DFT results

NaFeI4 (I-4) / r²SCAN+U+rVV10 / sodium electric field gradient (V$_{zz}$): 0.32 ×10²¹ V/m² / sodium electric field gradient (EFG) asymmetry parameter: 0.00 / Na quadrupolar coupling constant C$_{Q}$ (absolute value): 0.815 MHz / highest NQR transition frequency for Na: 0.408 MHz / iron electric field gradient (V$_{zz}$): 2.26 ×10²¹ V/m² / iron electric field gradient (EFG) asymmetry parameter: 0.00
NpOsPN (P4/nmm) / r2SCAN / plasma energy: 2.70 eV / √⟨v_F²⟩: 2.81 ×10⁵ m/s / ρ$_{0λ}$ product: 21.7 ×10⁻¹⁶ Ω m² / smallest intraband plasma frequency: 1.71 eV / plasma frequency along the direction where it is highest: 3.08 eV / ρλ product along the best axis: 18.3 ×10⁻¹⁶ Ω m²
Cs3PbMn2Cl9 (P-3m1) / r²SCAN+U+rVV10 / V/N: 29 A^3/atom
orthorhombic Y$_{3}$Pd$_{2}$Ag (Cmmm, No. 65) / r2SCAN / palladium electric field gradient (V$_{zz}$): -1.44 ×10²¹ V/m² / palladium electric field gradient (EFG) asymmetry parameter: 0.06 / Pd quadrupolar coupling constant C$_{Q}$ (absolute value): 22.9 MHz / highest NQR transition frequency for Pd: 6.87 MHz / silver electric field gradient (V$_{zz}$): -1.57 ×10²¹ V/m² / silver electric field gradient (EFG) asymmetry parameter: 0.82